Calculated properties

crystal  space group  case  theory  surface energy [J m⁻²]
Ta-Ni-Ru compound TaNi2Ru  Cmcm  (001) surface  r²SCAN  2.6